DFT results

| Crystal | Symmetry | Case | Theory | Result |
|---|---|---|---|---|
| cubic RuCo$_2$Ga | No. 225 | with the lattice vectors of FeCo$_2$Ga | HISS | density of electronic states g(E) within roughly 0.2 eV on either side of the Fermi level 0.316 states/eV per atom; spin polarisation near the Fermi level -23.34 %; maximum spin magnetic moment on a single atom 2.006 μB |
| monoclinic In$_8$SnPb | No. 12 | biaxially strained by -2.4% in the (010) plane, cell otherwise fixed | DFT (r2SCAN) | density of electronic states g(E) within roughly 0.2 eV on either side of the Fermi level 0.405 states/eV per atom |
| rhombohedral CdSn$_2$As$_2$ | No. 166 | - | DFT-LDA | density of electronic states g(E) within roughly 0.2 eV on either side of the Fermi level 0.290 states/eV per atom |
| tetragonal Zr$_3$ScCd$_4$ | No. 107 | with the lattice vectors of Zr$_3$ScAu$_4$ | WC | density of electronic states g(E) within roughly 0.2 eV on either side of the Fermi level 0.606 states/eV per atom |
| monoclinic Sn$_5$GeSi$_3$C | No. 8 | under 1 GPa pressure | DFT (PBEsol) | density of electronic states g(E) within roughly 0.2 eV on either side of the Fermi level 0.066 states/eV per atom |
| tetragonal ZnNiGaAl | No. 99 | - | DFT (PBEsol) | density of electronic states g(E) within roughly 0.2 eV on either side of the Fermi level 0.314 states/eV per atom; mean Fermi speed 7.288 10⁵ m/s; elastic constant C$_{11}$ 120.6 GPa; elastic constant C$_{12}$ 123.4 GPa; elastic constant C$_{13}$ 94.79 GPa; elastic constant C$_{33}$ 219.4 GPa |
| NiAuPb2 | P-3m1 | -2.4% biaxial strain in the (10-10) plane | SCAN | density of electronic states g(E) within roughly 0.2 eV on either side of the Fermi level 0.481 states/eV per atom; mean Fermi speed 7.918 10⁵ m/s |
| tetragonal Ta$_4$MnCo | No. 97 | - | optB88-vdW | density of electronic states g(E) within roughly 0.2 eV on either side of the Fermi level 1.090 states/eV per atom |